Computed values

Compound	Space group	Case	Method	Strain energy E<sub>s</sub> [meV atom⁻¹]	Average in-plane stress (tensile positive) [GPa]
PbNb<sub>2</sub>O<sub>6</sub>	R3	(0001) in-plane biaxial strain of +0.5%	PET-OMAD-S (machine-learned potential)	0.437	0.978